Relaxed structures from a DFT study of Si on C's site at the Si core of the basal 30° Shockley partial in SiC (P63mc)

They can include metastable forms and reference structures, such as a clean host or a free molecule. Learned potentials proposed many of the starting structures, and made any amorphous part.

The defect in the dipole's cell (C447Si449), relaxed in r2SCAN:
896
Lattice="19.1785 -20.1684 -0.681 18.2296 20.1684 0.7312 0 0 12.3107" pbc="T T T"
Si 11.869 0.266 0.047
Si 20.818 -2.191 0.134
C 15.394 -0.324 0.088
C 17.267 -17.967 0.192
Si 20.834 -17.349 0.195
C 20.887 -15.456 0.249
C 20.898 -5.353 0.243
Si 19.103 -4.72 0.229
C 19.052 -2.826 0.159
C 24.435 -2.79 0.186
Si 15.487 -2.211 0.193
Si 26.211 -2.131 0.197
C 15.549 -15.439 0.285
Si 19.083 -14.859 0.259
C 19.092 -12.984 0.29
C 24.507 -12.933 0.315
Si 20.923 -12.571 0.289
Si 15.579 -12.288 0.324
C 15.579 -10.401 0.325
Si 20.939 -10.418 0.303
Si 17.354 -9.761 0.302
Si 22.964 -9.674 0.331
C 17.36 -7.865 0.285
C 22.755 -7.797 0.319
Si 15.576 -7.255 0.299
Si 20.918 -7.255 0.284
C 15.556 -5.369 0.272
Si 13.776 -4.752 0.311
Si 24.479 -4.684 0.28
C 13.739 -2.859 0.276
Si 10.249 -2.319 0.336
C 13.8 -12.904 0.364
C 10.25 -10.39 0.427
C 26.308 -10.401 0.384
Si 12.028 -9.774 0.375
C 12.028 -7.891 0.356
Si 10.248 -7.285 0.417
Si 26.296 -7.207 0.392
C 10.246 -5.413 0.421
C 26.285 -5.294 0.359
Si 28.088 -9.768 0.45
C 28.077 -7.854 0.477
Si 8.477 -4.786 0.495
Si 29.898 -4.698 0.543
C 8.486 -2.909 0.535
C 31.676 -5.351 0.597
C 29.941 -2.801 0.604
Si 4.998 -2.227 0.65
Si 8.668 0.245 0.591
C 3.219 -2.85 0.666
Si 31.754 -2.193 0.69
C 5.074 -0.334 0.748
C 31.88 -0.298 0.837
Si 3.325 0.302 0.777
Si 35.419 0.313 0.838
Si 30.143 0.344 0.91
C 3.427 2.19 0.873
Si 7.054 2.781 0.939
C 8.851 2.111 0.99
C 30.201 2.242 1.025
Si 33.738 2.841 0.961
C 7.095 4.68 0.996
Si 5.307 5.326 0.965
Si 7.12 7.86 1.041
Si 28.48 2.973 1.141
Si 10.701 5.296 1.123
Si 32.014 5.373 1.069
C 10.695 7.211 1.124
C 28.489 4.829 1.163
Si 26.708 5.422 1.24
C 26.705 7.299 1.231
Si 12.477 7.852 1.206
Si 28.483 7.905 1.172
C 12.472 9.753 1.216
Si 24.923 10.399 1.227
C 24.927 12.28 1.223
Si 12.478 12.923 1.248
C 24.998 2.256 1.315
C 12.5 4.684 1.259
C 23.182 4.755 1.322
Si 16.079 5.35 1.328
Si 21.404 5.374 1.343
C 16.055 7.246 1.284
C 21.383 7.266 1.309
Si 17.83 7.876 1.304
Si 23.153 7.897 1.284
C 17.82 9.765 1.292
C 23.148 9.777 1.265
Si 14.254 10.389 1.262
Si 19.598 10.398 1.292
C 14.258 12.29 1.282
C 19.604 12.291 1.299
Si 17.829 12.913 1.308
Si 23.157 12.907 1.269
C 17.853 14.802 1.339
C 23.173 14.789 1.3
Si 16.082 15.435 1.339
Si 21.409 15.427 1.337
Si 25.074 0.357 1.437
C 14.341 2.192 1.424
C 19.706 2.22 1.428
Si 12.525 2.786 1.355
Si 17.918 2.84 1.427
Si 23.224 2.868 1.372
C 17.867 4.728 1.359
C 16.132 17.33 1.4
Si 17.922 17.957 1.417
C 23.343 -0.291 1.527
Si 19.807 0.326 1.535
C 18.001 19.851 1.495
C 18.059 -0.316 1.575
Si 14.451 0.302 1.601
C 19.928 -17.972 1.721
Si 18.161 -17.347 1.744
C 16.389 -2.836 1.732
C 21.731 -2.814 1.695
Si 18.149 -2.203 1.686
Si 23.503 -2.174 1.691
C 12.662 -0.35 1.695
C 18.205 -15.464 1.803
Si 21.808 -14.866 1.823
Si 16.44 -14.812 1.826
Si 18.241 -12.297 1.839
C 14.688 -7.878 1.847
Si 18.227 -7.221 1.826
C 18.214 -5.342 1.782
C 23.591 -5.31 1.828
Si 16.432 -4.726 1.792
Si 21.784 -4.708 1.776
C 27.209 -2.717 1.817
Si 12.826 -2.232 1.807
C 21.844 -12.988 1.868
C 16.461 -12.917 1.858
Si 12.917 -12.275 1.914
Si 23.618 -12.302 1.855
C 12.916 -10.397 1.906
C 18.184 -10.4 1.878
C 23.686 -10.395 1.912
Si 14.688 -9.77 1.868
Si 25.445 -9.759 1.94
C 20.005 -7.808 1.863
C 25.404 -7.842 1.926
Si 12.907 -7.264 1.883
Si 23.619 -7.197 1.873
C 12.89 -5.377 1.867
Si 11.11 -4.757 1.943
Si 27.195 -4.65 1.905
Si 9.358 -9.774 1.974
Si 19.913 -9.682 2.043
C 9.358 -7.898 1.961
Si 7.586 -7.277 2.022
Si 28.973 -7.222 2.035
C 7.596 -5.402 2.045
C 11.065 -2.831 1.95
C 28.98 -5.316 2.051
Si 5.837 -4.753 2.105
Si 7.665 -2.263 2.116
Si 29.054 -2.158 2.144
Si 32.583 -4.724 2.16
C 5.876 -2.86 2.163
C 32.633 -2.827 2.228
Si 2.347 -2.215 2.216
C 7.829 -0.372 2.194
Si 34.431 -2.205 2.267
C 2.419 -0.322 2.294
Si 0.666 0.308 2.316
Si 6.028 0.279 2.277
Si 27.637 0.553 2.347
C 34.519 -0.311 2.366
Si 32.762 0.327 2.403
C 6.131 2.163 2.445
Si 4.351 2.801 2.43
C 29.275 -0.292 2.455
C 32.843 2.217 2.496
C 4.409 4.688 2.49
Si 9.783 2.726 2.62
Si 31.091 2.861 2.566
C 9.795 4.644 2.626
C 31.122 4.749 2.614
Si 8.005 5.307 2.56
C 8.014 7.22 2.586
C 27.62 2.371 2.704
Si 29.367 5.419 2.694
C 29.371 7.296 2.703
Si 9.799 7.849 2.654
C 9.8 9.755 2.681
Si 11.579 10.392 2.746
Si 25.852 2.921 2.824
C 25.826 4.793 2.797
Si 13.398 5.329 2.8
Si 24.053 5.399 2.845
C 13.379 7.231 2.76
C 24.041 7.283 2.821
Si 15.157 7.866 2.811
Si 20.494 7.885 2.846
Si 25.815 7.904 2.777
C 15.148 9.758 2.807
C 20.486 9.77 2.829
C 25.811 9.778 2.758
Si 16.929 10.393 2.829
Si 22.261 10.402 2.809
C 11.576 12.3 2.773
C 16.934 12.29 2.842
C 22.267 12.289 2.811
Si 15.156 12.914 2.831
Si 20.495 12.913 2.839
C 11.609 2.136 2.897
C 22.357 2.234 2.93
C 15.193 4.715 2.868
C 20.528 4.739 2.894
Si 18.746 5.362 2.89
C 18.722 7.256 2.85
C 15.18 14.805 2.862
C 20.516 14.798 2.87
Si 18.749 15.432 2.888
C 18.795 17.325 2.946
C 26.056 -0.242 2.99
Si 22.447 0.341 3.047
C 17.038 2.209 2.976
Si 15.24 2.826 2.951
Si 20.577 2.851 2.953
C 15.403 -0.33 3.133
C 20.7 -0.305 3.093
Si 17.149 0.314 3.089
C 19.05 -2.824 3.24
Si 20.816 -2.191 3.214
C 17.265 -17.968 3.273
Si 20.832 -17.352 3.276
C 20.882 -15.468 3.337
Si 19.111 -14.821 3.337
C 15.557 -5.369 3.347
C 20.9 -5.329 3.33
Si 19.103 -4.716 3.31
C 13.74 -2.863 3.333
C 24.452 -2.775 3.266
Si 15.489 -2.217 3.259
Si 26.24 -2.111 3.282
Si 11.792 0.256 3.296
C 15.548 -15.438 3.364
C 13.797 -12.906 3.443
C 19.139 -12.919 3.368
C 24.51 -12.929 3.396
Si 15.573 -12.29 3.404
Si 20.925 -12.297 3.374
C 15.555 -10.405 3.414
C 20.934 -10.398 3.449
Si 17.317 -9.77 3.402
Si 22.721 -9.752 3.407
C 12.027 -7.891 3.433
C 17.346 -7.873 3.367
C 22.706 -7.848 3.393
Si 15.57 -7.255 3.379
Si 20.918 -7.212 3.38
C 26.288 -5.293 3.438
Si 13.777 -4.754 3.385
Si 24.486 -4.675 3.362
C 10.248 -10.389 3.505
C 26.323 -10.405 3.479
Si 12.027 -9.774 3.452
Si 28.093 -9.768 3.537
Si 10.248 -7.286 3.485
Si 26.297 -7.205 3.474
C 10.245 -5.416 3.491
C 28.078 -7.853 3.557
Si 8.473 -4.792 3.584
Si 29.897 -4.699 3.626
C 8.473 -2.919 3.646
Si 10.227 -2.317 3.597
C 31.675 -5.351 3.675
C 3.22 -2.849 3.737
C 29.937 -2.803 3.694
Si 4.999 -2.226 3.719
Si 31.749 -2.188 3.775
C 5.083 -0.332 3.792
Si 3.329 0.303 3.835
Si 8.594 0.26 3.84
C 31.86 -0.295 3.933
Si 35.42 0.313 3.918
C 3.428 2.192 3.949
Si 30.102 0.353 4.006
Si 7.039 2.798 4.024
Si 33.737 2.842 4.04
Si 5.306 5.336 4.046
C 8.815 2.136 4.086
C 30.204 2.24 4.109
C 7.088 4.69 4.077
Si 32.013 5.373 4.147
Si 7.123 7.858 4.123
C 10.218 -0.507 4.16
Si 28.474 2.929 4.228
C 28.484 4.804 4.244
Si 10.703 5.296 4.197
C 10.696 7.211 4.201
C 12.506 4.688 4.33
Si 26.71 5.417 4.318
C 26.706 7.296 4.309
Si 12.478 7.852 4.284
Si 28.482 7.907 4.25
C 12.473 9.753 4.294
C 23.147 9.777 4.342
Si 14.255 10.389 4.339
Si 24.923 10.4 4.304
C 24.927 12.281 4.299
Si 12.478 12.922 4.326
Si 23.157 12.908 4.345
C 24.998 2.266 4.389
Si 12.539 2.797 4.426
Si 23.224 2.87 4.447
C 17.865 4.727 4.437
C 23.182 4.757 4.399
Si 16.078 5.349 4.406
Si 21.404 5.375 4.42
C 16.054 7.245 4.361
C 21.383 7.266 4.387
Si 17.829 7.876 4.382
Si 23.152 7.898 4.361
C 17.82 9.765 4.37
Si 19.598 10.398 4.37
C 14.258 12.29 4.36
C 19.604 12.291 4.377
Si 17.829 12.913 4.386
C 17.854 14.801 4.417
C 23.173 14.79 4.373
Si 16.083 15.435 4.416
Si 21.409 15.428 4.412
Si 25.114 0.375 4.497
C 14.358 2.193 4.496
C 19.704 2.219 4.507
Si 17.916 2.838 4.506
C 16.133 17.329 4.478
Si 17.922 17.958 4.495
C 23.364 -0.28 4.588
Si 19.797 0.325 4.615
C 18.001 19.851 4.575
C 18.041 -0.315 4.656
Si 14.536 0.3 4.664
C 19.929 -17.973 4.801
Si 18.164 -17.337 4.818
C 16.382 -2.838 4.811
C 21.738 -2.807 4.773
Si 18.142 -2.202 4.765
Si 23.509 -2.163 4.764
C 12.847 -0.365 4.751
C 18.212 -15.445 4.872
Si 16.443 -14.808 4.902
Si 21.79 -14.819 4.878
C 16.465 -12.913 4.933
C 21.819 -12.92 4.91
Si 18.247 -12.289 4.913
Si 23.61 -12.295 4.93
C 18.248 -10.398 4.923
C 14.694 -7.891 4.927
C 20.026 -7.865 4.91
Si 18.239 -7.247 4.897
Si 23.602 -7.224 4.939
C 12.923 -5.416 4.944
C 18.22 -5.358 4.859
C 23.587 -5.326 4.896
Si 16.433 -4.732 4.871
Si 21.789 -4.7 4.856
C 27.201 -2.727 4.898
Si 12.871 -2.259 4.881
Si 12.915 -12.274 4.992
C 12.91 -10.396 4.988
C 23.619 -10.394 4.95
Si 14.683 -9.775 4.951
Si 20.037 -9.766 4.95
Si 25.405 -9.759 4.995
C 9.36 -7.89 5.04
C 25.394 -7.844 4.998
Si 12.921 -7.284 4.962
Si 11.15 -4.836 5.018
Si 27.194 -4.653 4.984
C 11.165 -3.008 5.02
Si 9.358 -9.77 5.052
Si 7.584 -7.278 5.1
Si 28.973 -7.224 5.114
C 7.587 -5.406 5.125
C 28.978 -5.32 5.131
Si 5.827 -4.758 5.183
Si 32.586 -4.725 5.236
C 5.842 -2.872 5.243
Si 7.601 -2.253 5.198
Si 29.025 -2.146 5.224
C 32.637 -2.83 5.303
Si 2.354 -2.214 5.293
Si 34.433 -2.205 5.343
C 7.615 -0.36 5.295
C 2.437 -0.32 5.37
C 34.525 -0.312 5.442
Si 0.672 0.308 5.395
Si 5.928 0.299 5.368
C 29.162 -0.261 5.516
Si 32.773 0.328 5.472
C 6.102 2.185 5.525
Si 4.333 2.826 5.51
C 32.846 2.218 5.574
Si 31.094 2.862 5.64
C 4.389 4.715 5.566
Si 8.007 5.307 5.638
Si 9.802 2.738 5.688
C 9.801 4.651 5.703
C 31.123 4.751 5.692
C 8.017 7.218 5.666
Si 9.801 7.847 5.733
C 27.591 2.375 5.778
Si 29.368 5.421 5.763
C 13.379 7.228 5.839
C 29.371 7.297 5.778
C 9.804 9.754 5.762
C 25.81 9.78 5.835
Si 11.581 10.392 5.826
C 10.244 -0.515 5.899
Si 25.837 2.931 5.899
C 15.192 4.714 5.949
C 25.82 4.8 5.877
Si 13.396 5.326 5.881
Si 24.05 5.403 5.922
C 18.722 7.256 5.928
C 24.039 7.286 5.898
Si 15.157 7.865 5.888
Si 20.494 7.885 5.924
Si 25.814 7.905 5.853
C 15.149 9.758 5.884
C 20.486 9.77 5.907
Si 16.929 10.393 5.906
Si 22.262 10.402 5.887
C 11.577 12.3 5.851
C 16.935 12.289 5.92
C 22.268 12.291 5.888
Si 15.157 12.913 5.908
Si 20.496 12.913 5.916
C 15.181 14.804 5.94
C 20.518 14.8 5.947
C 25.949 -0.28 6.046
C 11.639 2.154 5.957
C 22.36 2.235 6.007
Si 15.236 2.825 6.032
Si 20.579 2.851 6.03
C 20.529 4.738 5.971
Si 18.747 5.362 5.967
Si 18.751 15.433 5.965
C 18.798 17.326 6.023
Si 22.458 0.342 6.114
Si 27.591 0.557 6.141
C 17.036 2.209 6.058
C 15.395 -0.327 6.243
C 20.707 -0.303 6.166
Si 11.868 0.266 6.202
Si 17.145 0.316 6.187
C 17.266 -17.962 6.347
C 19.053 -2.826 6.314
C 24.435 -2.793 6.342
Si 15.49 -2.215 6.349
Si 20.818 -2.189 6.289
Si 20.832 -17.34 6.351
C 15.548 -15.436 6.44
C 20.885 -15.449 6.404
Si 19.111 -14.812 6.415
C 19.139 -12.915 6.446
Si 20.927 -12.293 6.447
C 17.353 -7.876 6.44
Si 20.919 -7.233 6.439
C 15.558 -5.372 6.427
C 20.899 -5.342 6.398
Si 19.105 -4.721 6.384
Si 24.478 -4.689 6.435
C 13.74 -2.86 6.431
Si 26.212 -2.132 6.353
C 13.799 -12.904 6.519
C 24.506 -12.928 6.47
Si 15.577 -12.288 6.48
C 15.577 -10.402 6.48
C 20.935 -10.401 6.458
C 26.299 -10.404 6.54
Si 12.019 -9.773 6.531
Si 17.354 -9.77 6.458
Si 22.718 -9.761 6.48
C 12.024 -7.891 6.511
C 22.707 -7.856 6.474
Si 15.573 -7.257 6.454
Si 26.291 -7.209 6.548
C 26.286 -5.295 6.515
Si 13.778 -4.753 6.466
Si 10.248 -2.318 6.492
C 10.244 -10.39 6.582
Si 28.082 -9.768 6.606
C 28.073 -7.855 6.633
Si 10.246 -7.284 6.572
C 10.245 -5.413 6.576
Si 8.476 -4.785 6.65
Si 29.9 -4.697 6.699
C 8.485 -2.907 6.69
Si 8.667 0.246 6.746
C 31.677 -5.351 6.752
C 3.219 -2.849 6.821
C 29.942 -2.801 6.759
Si 4.997 -2.225 6.805
Si 31.755 -2.193 6.845
C 5.073 -0.331 6.903
Si 3.324 0.307 6.932
C 31.879 -0.298 6.993
Si 35.419 0.316 6.993
C 3.424 2.197 7.029
Si 30.142 0.344 7.066
C 8.849 2.113 7.145
Si 7.051 2.784 7.094
Si 33.737 2.843 7.117
Si 5.305 5.335 7.12
C 30.2 2.242 7.18
C 7.092 4.682 7.152
Si 32.013 5.374 7.224
Si 7.118 7.859 7.197
Si 28.479 2.973 7.297
C 28.487 4.828 7.318
Si 10.703 5.295 7.278
C 10.698 7.209 7.28
Si 28.481 7.905 7.327
C 12.501 4.683 7.414
Si 26.707 5.422 7.396
C 16.055 7.246 7.439
C 26.703 7.298 7.387
Si 12.479 7.852 7.361
Si 23.152 7.897 7.44
C 12.477 9.752 7.371
C 17.821 9.765 7.448
C 23.147 9.776 7.421
Si 14.257 10.389 7.417
Si 19.598 10.398 7.447
Si 24.923 10.399 7.383
C 14.259 12.29 7.437
C 24.926 12.28 7.378
Si 12.479 12.923 7.403
Si 23.157 12.907 7.425
C 24.999 2.256 7.47
Si 12.526 2.786 7.51
Si 23.224 2.869 7.527
C 17.867 4.728 7.514
C 23.182 4.756 7.477
Si 16.079 5.351 7.483
Si 21.404 5.375 7.498
C 21.383 7.266 7.465
Si 17.83 7.876 7.46
C 19.605 12.291 7.455
Si 17.829 12.913 7.463
C 17.853 14.802 7.495
C 23.173 14.789 7.456
Si 16.082 15.435 7.494
Si 21.409 15.428 7.492
Si 25.075 0.358 7.592
C 14.342 2.191 7.579
C 19.706 2.22 7.584
Si 17.918 2.84 7.583
C 16.132 17.329 7.555
Si 17.921 17.957 7.572
C 18.059 -0.316 7.73
C 23.344 -0.29 7.681
Si 19.807 0.326 7.691
C 17.999 19.851 7.651
C 21.733 -2.81 7.849
Si 18.149 -2.203 7.841
Si 23.504 -2.172 7.844
C 12.663 -0.35 7.85
Si 14.452 0.301 7.756
C 19.927 -17.971 7.872
Si 18.163 -17.335 7.893
C 18.212 -15.444 7.947
C 18.223 -5.358 7.935
Si 16.438 -4.734 7.947
Si 21.787 -4.702 7.927
C 16.392 -2.841 7.887
Si 16.443 -14.807 7.978
Si 21.793 -14.823 7.95
C 16.466 -12.913 8.009
C 21.821 -12.923 7.981
Si 18.247 -12.29 7.988
Si 23.61 -12.295 8.007
C 18.249 -10.398 7.99
C 23.618 -10.394 8.024
Si 14.678 -9.769 8.015
Si 20.038 -9.766 7.961
C 14.683 -7.878 8
C 20.027 -7.865 7.973
Si 12.904 -7.263 8.037
Si 18.241 -7.247 7.969
Si 23.601 -7.224 8.017
C 12.889 -5.377 8.021
C 23.586 -5.326 7.974
C 27.21 -2.717 7.972
Si 12.826 -2.232 7.962
Si 12.915 -12.275 8.068
C 12.909 -10.397 8.057
Si 9.357 -9.774 8.13
Si 25.405 -9.76 8.067
C 9.357 -7.898 8.117
C 25.393 -7.845 8.076
Si 11.109 -4.757 8.098
Si 27.197 -4.65 8.058
C 11.065 -2.831 8.105
Si 7.586 -7.277 8.177
Si 28.974 -7.222 8.188
C 7.595 -5.401 8.2
C 28.981 -5.316 8.206
Si 5.836 -4.752 8.26
Si 32.584 -4.724 8.315
C 5.875 -2.859 8.318
Si 7.664 -2.261 8.272
Si 29.054 -2.157 8.3
C 7.826 -0.369 8.35
C 32.633 -2.827 8.383
Si 2.347 -2.214 8.371
Si 34.431 -2.205 8.421
C 2.418 -0.32 8.448
Si 6.025 0.283 8.432
C 34.519 -0.311 8.52
Si 0.664 0.31 8.47
Si 27.637 0.553 8.503
C 29.274 -0.292 8.611
Si 32.761 0.327 8.557
C 6.126 2.171 8.6
Si 4.344 2.814 8.585
C 4.396 4.707 8.643
C 32.842 2.217 8.65
Si 31.09 2.86 8.721
Si 8.006 5.306 8.714
C 8.017 7.218 8.738
Si 9.783 2.725 8.775
C 9.795 4.643 8.781
C 31.121 4.749 8.769
Si 29.366 5.419 8.849
Si 9.801 7.848 8.807
C 9.805 9.754 8.83
C 27.62 2.371 8.86
C 13.38 7.23 8.916
C 29.369 7.296 8.858
Si 25.814 7.904 8.932
C 25.81 9.778 8.914
Si 11.582 10.392 8.898
C 11.577 12.3 8.927
Si 25.852 2.921 8.98
C 15.193 4.714 9.023
C 20.528 4.739 9.049
C 25.826 4.793 8.953
Si 13.398 5.329 8.955
Si 18.746 5.362 9.046
Si 24.053 5.399 9
C 18.722 7.256 9.006
C 24.041 7.283 8.976
Si 15.158 7.866 8.966
Si 20.494 7.885 9.001
C 15.15 9.758 8.962
C 20.486 9.77 8.985
Si 16.929 10.393 8.984
Si 22.261 10.402 8.965
C 16.935 12.29 8.998
C 22.267 12.289 8.966
Si 15.156 12.914 8.986
Si 20.495 12.913 8.994
C 15.18 14.805 9.018
C 20.516 14.799 9.025
Si 18.749 15.432 9.043
C 26.056 -0.242 9.145
C 11.609 2.135 9.052
C 17.038 2.209 9.131
C 22.357 2.234 9.085
Si 15.24 2.826 9.106
Si 20.577 2.851 9.108
C 18.795 17.325 9.101
C 20.7 -0.305 9.249
Si 17.149 0.314 9.244
Si 22.447 0.341 9.202
C 15.403 -0.33 9.287
C 17.265 -17.967 9.42
Si 20.832 -17.351 9.421
C 19.049 -2.824 9.394
C 24.452 -2.776 9.415
Si 15.489 -2.217 9.413
Si 20.815 -2.191 9.369
Si 26.24 -2.111 9.435
C 20.882 -15.467 9.471
C 15.547 -15.437 9.515
Si 19.111 -14.82 9.491
C 19.138 -12.92 9.523
C 24.51 -12.928 9.545
Si 20.924 -12.297 9.518
C 15.556 -10.405 9.541
C 20.933 -10.397 9.468
Si 17.318 -9.77 9.512
C 17.346 -7.873 9.51
Si 15.57 -7.255 9.528
Si 20.918 -7.211 9.5
C 15.557 -5.369 9.501
C 20.899 -5.329 9.469
Si 13.777 -4.754 9.538
Si 19.102 -4.716 9.461
Si 24.486 -4.676 9.506
C 13.74 -2.864 9.487
Si 11.792 0.255 9.451
C 13.797 -12.906 9.595
Si 15.573 -12.289 9.553
C 26.325 -10.405 9.601
Si 12.027 -9.774 9.606
Si 22.72 -9.752 9.554
C 12.027 -7.891 9.589
C 22.705 -7.848 9.555
Si 10.248 -7.286 9.641
Si 26.297 -7.206 9.62
C 10.245 -5.416 9.646
C 26.289 -5.293 9.588
C 10.249 -10.389 9.66
Si 28.095 -9.768 9.675
C 28.078 -7.854 9.707
Si 8.473 -4.792 9.739
C 31.675 -5.351 9.83
Si 29.897 -4.699 9.781
C 8.473 -2.919 9.8
C 29.937 -2.803 9.849
Si 10.227 -2.317 9.752
C 3.22 -2.849 9.892
Si 4.999 -2.226 9.874
Si 31.749 -2.188 9.93
C 5.083 -0.332 9.947
Si 3.329 0.304 9.989
Si 8.594 0.26 9.996
C 31.86 -0.294 10.089
Si 35.421 0.314 10.069
C 3.428 2.192 10.103
Si 30.102 0.353 10.161
C 8.815 2.135 10.241
Si 7.039 2.798 10.178
Si 33.737 2.842 10.192
C 7.087 4.69 10.23
Si 5.306 5.336 10.197
C 10.219 -0.508 10.314
C 30.204 2.24 10.264
Si 32.013 5.373 10.301
Si 7.123 7.858 10.27
Si 28.474 2.929 10.384
C 28.484 4.804 10.4
Si 10.703 5.296 10.352
C 10.696 7.21 10.356
Si 12.478 7.852 10.438
Si 28.482 7.907 10.405
C 12.473 9.753 10.448
C 24.998 2.265 10.544
C 12.506 4.688 10.485
Si 26.71 5.416 10.474
C 16.054 7.245 10.517
C 21.383 7.266 10.542
C 26.706 7.296 10.464
Si 17.829 7.876 10.538
Si 23.152 7.898 10.517
C 17.82 9.765 10.526
C 23.148 9.777 10.498
Si 14.255 10.389 10.494
Si 19.598 10.398 10.525
Si 24.923 10.4 10.46
C 14.258 12.29 10.515
C 19.604 12.291 10.533
C 24.927 12.281 10.455
Si 12.478 12.922 10.481
Si 17.829 12.913 10.542
Si 23.157 12.908 10.5
C 23.173 14.79 10.528
Si 12.539 2.796 10.581
Si 23.224 2.869 10.602
C 17.865 4.727 10.592
C 23.182 4.756 10.554
Si 16.078 5.349 10.562
Si 21.404 5.375 10.575
C 17.854 14.802 10.573
Si 16.083 15.435 10.572
Si 21.409 15.428 10.567
C 16.133 17.329 10.633
Si 17.922 17.958 10.65
C 23.364 -0.283 10.742
Si 25.114 0.374 10.652
C 14.358 2.193 10.65
C 19.704 2.219 10.662
Si 17.916 2.838 10.661
C 18.002 19.852 10.729
C 18.041 -0.315 10.811
Si 14.537 0.3 10.818
Si 19.797 0.325 10.77
Si 19.914 -9.68 10.869
C 21.735 -2.811 10.926
Si 18.141 -2.202 10.92
Si 23.508 -2.167 10.917
C 12.848 -0.365 10.906
C 19.931 -17.972 10.952
Si 18.162 -17.347 10.967
C 18.205 -15.463 11.017
Si 21.804 -14.862 11.006
C 21.842 -12.986 11.022
C 18.186 -10.401 11.036
C 20.003 -7.805 11.018
Si 18.224 -7.22 11.04
C 18.21 -5.34 11.012
C 23.592 -5.312 11.043
Si 16.427 -4.724 11.026
Si 21.786 -4.707 11.007
C 16.378 -2.832 10.966
Si 12.871 -2.259 11.036
Si 16.439 -14.811 11.054
C 16.46 -12.916 11.084
Si 12.918 -12.274 11.146
Si 18.241 -12.297 11.062
Si 23.618 -12.301 11.082
C 12.917 -10.396 11.139
C 23.685 -10.394 11.065
Si 14.693 -9.776 11.098
Si 25.445 -9.759 11.121
C 14.699 -7.891 11.079
C 25.405 -7.842 11.148
Si 12.924 -7.284 11.116
Si 23.619 -7.199 11.083
C 12.924 -5.417 11.099
Si 27.193 -4.654 11.137
C 27.2 -2.727 11.053
Si 9.36 -9.77 11.208
C 9.361 -7.891 11.195
Si 11.15 -4.837 11.172
C 11.166 -3.008 11.175
Si 7.585 -7.279 11.256
Si 28.973 -7.224 11.266
C 7.588 -5.407 11.28
C 28.977 -5.32 11.285
Si 5.827 -4.759 11.338
Si 32.585 -4.725 11.392
C 5.843 -2.873 11.398
Si 7.602 -2.255 11.353
Si 2.354 -2.215 11.448
Si 29.024 -2.146 11.379
C 7.617 -0.363 11.45
C 32.637 -2.83 11.459
Si 34.434 -2.205 11.498
C 2.438 -0.321 11.525
Si 0.674 0.307 11.548
Si 5.931 0.295 11.523
C 34.526 -0.311 11.596
Si 32.773 0.328 11.626
C 29.163 -0.261 11.671
C 6.107 2.177 11.68
C 32.847 2.218 11.728
Si 4.34 2.813 11.665
C 4.402 4.696 11.719
Si 9.802 2.738 11.843
Si 31.095 2.863 11.795
C 31.124 4.751 11.846
Si 8.007 5.307 11.792
C 8.015 7.22 11.818
C 27.591 2.375 11.933
C 9.8 4.651 11.858
Si 29.369 5.421 11.918
C 29.372 7.297 11.932
Si 9.8 7.848 11.886
C 9.8 9.755 11.91
C 25.821 4.8 12.032
Si 13.396 5.326 12.036
C 13.378 7.228 11.995
Si 15.157 7.865 12.044
Si 25.815 7.905 12.009
C 15.148 9.758 12.04
C 25.812 9.78 11.991
Si 11.58 10.392 11.978
Si 22.262 10.402 12.042
C 11.576 12.3 12.005
C 22.268 12.291 12.044
C 10.245 -0.516 12.053
C 11.64 2.154 12.112
Si 25.837 2.931 12.054
C 15.191 4.714 12.104
C 20.529 4.738 12.126
Si 18.747 5.362 12.123
Si 24.05 5.402 12.078
C 18.722 7.256 12.083
C 24.04 7.286 12.054
Si 20.494 7.885 12.079
C 20.486 9.77 12.063
Si 16.929 10.393 12.062
C 16.934 12.289 12.075
Si 15.156 12.913 12.063
Si 20.496 12.913 12.072
C 15.181 14.805 12.095
C 20.518 14.8 12.103
Si 18.751 15.433 12.121
C 25.949 -0.28 12.201
C 17.036 2.209 12.213
C 22.36 2.234 12.162
Si 15.236 2.825 12.187
Si 20.579 2.85 12.185
C 18.798 17.326 12.178
C 20.708 -0.305 12.321
Si 17.145 0.316 12.343
Si 22.458 0.341 12.269
Si 27.591 0.557 12.296
